{"formula": "SiH₃N(CH₃)₂ on Si-terminated NbSi₂(101̄2) with 9.1 Cl atoms per nm² preadsorbed", "case": "A = 1.53 nm²", "xc": "optB88-vdW//rev-vdW-DF2", "remark": "the layer has a lower arrangement that the search missed; the search may have missed a lower arrangement of the layer; may include a further rebuilding of the surface; a rough estimate, and no saddle; the path's top lies elsewhere", "energy cost of forcing the molecule through the layer, with respect to the gas [eV]": 0.41}